DFT results

Q: What does ωB97M-V//ωB97X-D3(BJ) give for the reactant complex of the gas-phase protolysis MnCp2 + CH3C(O)OH → Mn(CH3C(O)O)Cp + CpH (sextet) (remark: not checked against measurements; a ground state's spin is unsure)?
A: The relative enthalpy at 298 K (vs. separated reactants) is -30.2 kJ/mol.

Q: What does PW6B95-D3(BJ)//ωB97X-D3(BJ) give for the reactant complex (RC) for the ligand-exchange reaction Nb(CH3)3Cl2 + Zn(C2H5)2 → Nb(C2H5)(CH3)2Cl2 + Zn(C2H5)(CH3) in the gas phase (in the singlet electronic state) (remark: not checked against measurements)?
A: The relative enthalpy at 298 K (vs. separated reactants) is -24.7 kJ/mol.

Task: estimate the ωB97M-V//ωB97X-D3(BJ) result for the initial complex formed between Ta(CH3)3Cl2 and HI in the gas phase before protolytic cleavage to Ta(CH3)2Cl2I and CH4 (in the singlet electronic state) (remark: not checked against measurements).
Answer: relative enthalpy at 298 K (vs. separated reactants) -8.9 kJ/mol

Task: estimate the ωB97M-V//ωB97X-D3(BJ) result for an intermediate species in the vapor-phase ligand exchange of ScCl3 with Ga(CH3)3 producing Sc(CH3)Cl2 and Ga(CH3)2Cl (singlet state, after bond formation but before bond cleavage) (remark: not checked against measurements).
Answer: relative enthalpy at 298 K (vs. separated reactants) -118.9 kJ/mol

Q: What does PBE0-D3(BJ)//ωB97X-D3(BJ) give for the product complex of the gas-phase abstraction TaH3Cp2 + Cl → TaH2Cp2 + HCl (doublet) (remark: not checked against measurements; strong spin-orbit coupling is left out)?
A: The relative enthalpy at 298 K (vs. separated reactants) is -205.9 kJ/mol.

Task: estimate the r²SCAN-D4//ωB97X-D3(BJ) result for the pre-reaction complex for the gas-phase abstraction reaction Ti(CH3)Cl3 + CH3 → Ti(CH2)Cl3 + CH4 (calculated as a doublet) (remark: not checked against measurements).
Answer: relative enthalpy at 298 K (vs. separated reactants) -2.4 kJ/mol

Q: What does ωB97M-V//ωB97X-D3(BJ) give for the reactant complex of the gas-phase protolysis W(OH)2F4 + H2O → W(OH)3F3 + HF (singlet) (remark: not checked against measurements)?
A: The relative enthalpy at 298 K (vs. separated reactants) is -44.0 kJ/mol.

Q: What does r²SCAN-D4//ωB97X-D3(BJ) give for the initial complex formed between WO(OH)F3 and H2O in the gas phase before protolytic cleavage to WO(OH)2F2 and HF (in the singlet electronic state) (remark: not checked against measurements)?
A: The relative enthalpy at 298 K (vs. separated reactants) is -75.0 kJ/mol.

Q: What does r²SCAN-D4//ωB97X-D3(BJ) give for the initial complex formed between Ta(CH3O)2I3 and CH3OH in the gas phase before protolytic cleavage to Ta(CH3O)3I2 and HI (in the singlet electronic state) (remark: not checked against measurements)?
A: The relative enthalpy at 298 K (vs. separated reactants) is -65.5 kJ/mol.

Task: estimate the r²SCAN-D4//ωB97X-D3(BJ) result for an intermediate of the gas-phase ligand exchange W(CH3)Cl4 + Al(CH3)3 → W(CH3)2Cl3 + Al(CH3)2Cl (doublet, with both the old and the new bonds) (remark: not checked against measurements; strong spin-orbit coupling is left out).
Answer: relative enthalpy at 298 K (vs. separated reactants) -77.5 kJ/mol

Q: What does ωB97M-V//ωB97X-D3(BJ) give for the product complex of the gas-phase protolysis Ti(N(CH3)2)3Cp + HCOOH → Ti(N(CH3)2)2(HCOO)Cp + HN(CH3)2 (in the singlet electronic state) (remark: not checked against measurements)?
A: The relative enthalpy at 298 K (vs. separated reactants) is -105.2 kJ/mol.

Task: estimate the r²SCAN-D4//ωB97X-D3(BJ) result for the reactant complex of the gas-phase protolysis Ir(acac)(cod) + H2O2 → Ir(OOH)(cod) + Hacac (singlet; Hacac: acetylacetone (enol), acac: acetylacetonate, cod: 1,5-cyclooctadiene) (remark: not checked against measurements).
Answer: relative enthalpy at 298 K (vs. separated reactants) -33.4 kJ/mol

Q: What does PBE0-D3(BJ)//ωB97X-D3(BJ) give for the reactant complex (RC) for the ligand-exchange reaction RuO(CH3)2F2 + Al(CH3)3 → RuO(CH3)3F + Al(CH3)2F in the gas phase (in the singlet electronic state) (remark: not checked against measurements)?
A: The relative enthalpy at 298 K (vs. separated reactants) is -51.1 kJ/mol.

Task: estimate the r²SCAN-D4//ωB97X-D3(BJ) result for the product complex (PC) for the ligand exchange WO(CH3)Cl3(g) + Al(CH3)3(g) → WO(CH3)2Cl2(g) + Al(CH3)2Cl(g) (in the singlet electronic state) (remark: not checked against measurements).
Answer: relative enthalpy at 298 K (vs. separated reactants) -135.9 kJ/mol

Q: What does PW6B95-D3(BJ)//ωB97X-D3(BJ) give for the reactant complex of the gas-phase abstraction Si(CH3)3(N(CH3)2) + O → Si(CH3)3(N(CH2)(CH3)) + OH (total spin 1) (remark: not checked against measurements)?
A: The relative enthalpy at 298 K (vs. separated reactants) is -40.6 kJ/mol.

Task: estimate the r²SCAN-D4//ωB97X-D3(BJ) result for the initial complex formed between Al(CH3)2Cl and CH3SH in the gas phase before protolytic cleavage to Al(CH3S)(CH3)2 and HCl (in the singlet electronic state) (remark: not checked against measurements).
Answer: relative enthalpy at 298 K (vs. separated reactants) -73.2 kJ/mol

Task: estimate the PW6B95-D3(BJ)//ωB97X-D3(BJ) result for the NbI5·HN(CH3)2 adduct preceding gas-phase protolysis to Nb(N(CH3)2)I4 and HI (in the singlet electronic state) (remark: not checked against measurements).
Answer: relative enthalpy at 298 K (vs. separated reactants) -103.6 kJ/mol

Task: estimate the PW6B95-D3(BJ)//ωB97X-D3(BJ) result for the product complex of the gas-phase ligand exchange Rh(hfac)(CO)2 + SiH3N(CH3)2 → Rh(N(CH3)2)(CO)2 + SiH3OC(CF3)(CHC(CF3)(O)) (singlet; hfac: hexafluoroacetylacetonate) (remark: not checked against measurements).
Answer: relative enthalpy at 298 K (vs. separated reactants) -26.0 kJ/mol

Task: estimate the r²SCAN-D4//ωB97X-D3(BJ) result for the product-side complex in the gas-phase protolytic ligand exchange Ta(CH3O)5 + HI → Ta(CH3O)4I + CH3OH (in the singlet electronic state) (remark: not checked against measurements).
Answer: relative enthalpy at 298 K (vs. separated reactants) -90.7 kJ/mol

Q: What does ωB97M-V//ωB97X-D3(BJ) give for the reactant-side complex (gas-phase insertion, TiI4 + SiHCl → Ti(SiHClI)I3) (in the singlet electronic state) (remark: not checked against measurements)?
A: The relative enthalpy at 298 K (vs. separated reactants) is -65.4 kJ/mol.

Task: estimate the ωB97M-V//ωB97X-D3(BJ) result for the product-side complex in the gas-phase protolytic ligand exchange Si(OCH3)3(OH) + H2O → Si(OCH3)2(OH)2 + CH3OH (in the singlet electronic state) (remark: not checked against measurements).
Answer: relative enthalpy at 298 K (vs. separated reactants) -30.7 kJ/mol

Task: estimate the r²SCAN-D4//ωB97X-D3(BJ) result for the HfCl4·(CH3)2NNH2 adduct preceding gas-phase protolysis to Hf(CH3N(CH3)NH)Cl3 and HCl (in the singlet electronic state) (remark: not checked against measurements).
Answer: relative enthalpy at 298 K (vs. separated reactants) -101.6 kJ/mol

Q: What does PBE0-D3(BJ)//ωB97X-D3(BJ) give for the reactant complex of the gas-phase oxidative addition IrCp + HCl → IrHCpCl (total spin 1) (remark: not checked against measurements; strong spin-orbit coupling is left out)?
A: The relative enthalpy at 298 K (vs. separated reactants) is -92.1 kJ/mol.

Task: estimate the ωB97M-V//ωB97X-D3(BJ) (ωB97X-V for some structures) result for the reactant complex of the gas-phase oxidative addition Ru(PhEt) + SiHCl3 → RuH(SiCl3)(PhEt) (triplet; PhEt: ethylbenzene) (remark: not checked against measurements).
Answer: relative enthalpy at 298 K (vs. separated reactants) -20.0 kJ/mol

Task: estimate the r²SCAN-D4//ωB97X-D3(BJ) result for the product complex (PC) for the ligand exchange Ti(CH3)2Br2(g) + Al(CH3)3(g) → Ti(CH3)3Br(g) + Al(CH3)2Br(g) (in the singlet electronic state) (remark: not checked against measurements).
Answer: relative enthalpy at 298 K (vs. separated reactants) -37.8 kJ/mol

Task: estimate the ωB97M-V//ωB97X-D3(BJ) result for the product complex (PC) for the ligand exchange TaH2Cl3(g) + AlH3(g) → TaH3Cl2(g) + AlH2Cl(g) (in the singlet electronic state) (remark: not checked against measurements).
Answer: relative enthalpy at 298 K (vs. separated reactants) -165.8 kJ/mol

Task: estimate the ωB97M-V//ωB97X-D3(BJ) result for the reactant-side complex (gas-phase insertion, AlH(CH3)2 + SiHCl → AlH(SiHClCH3)(CH3)) (in the singlet electronic state) (remark: not checked against measurements).
Answer: relative enthalpy at 298 K (vs. separated reactants) -159.4 kJ/mol

Q: What does PW6B95-D3(BJ)//ωB97X-D3(BJ) (ωB97X-V for some structures) give for the reactant complex of the gas-phase ligand exchange MoO2(acac)2 + Al(CH3)2Cl → MoO2(acac)Cl + Al(acac)(CH3)2 (singlet; acac: acetylacetonate) (remark: not checked against measurements)?
A: The relative enthalpy at 298 K (vs. separated reactants) is -131.9 kJ/mol.

Q: What does PW6B95-D3(BJ)//ωB97X-D3(BJ) give for the reactant complex of the gas-phase ligand exchange Co(acac)2 + AlH(CH3)2 → CoH(acac) + Al(acac)(CH3)2 (quartet; acac: acetylacetonate) (remark: not checked against measurements)?
A: The relative enthalpy at 298 K (vs. separated reactants) is -99.3 kJ/mol.

Q: What does r²SCAN-D4//ωB97X-D3(BJ) give for the product complex (PC) for the ligand exchange HfH2F2(g) + SiH4(g) → HfH3F(g) + SiH3F(g) (in the singlet electronic state) (remark: not checked against measurements)?
A: The relative enthalpy at 298 K (vs. separated reactants) is 78.7 kJ/mol.

Task: estimate the r²SCAN-D4//ωB97X-D3(BJ) result for the reactant complex of the gas-phase abstraction Mo(PhMe)2 + CH3 → Mo(cyclo[C(CH2)CHCHCHCHCH])(PhMe) + CH4 (calculated as a doublet) (remark: not checked against measurements).
Answer: relative enthalpy at 298 K (vs. separated reactants) -4.5 kJ/mol

Task: estimate the PBE0-D3(BJ)//ωB97X-D3(BJ) result for an intermediate species in the vapor-phase ligand exchange of RhH2F4 with AlH3 producing RhH3F3 and AlH2F (quartet, whose only reacting bonds are the old Rh-F and the new Al-F) (remark: not checked against measurements; a species has a lower, rearranged form; a species is a high-lying quartet, not what would really form).
Answer: relative enthalpy at 298 K (vs. separated reactants) -177.5 kJ/mol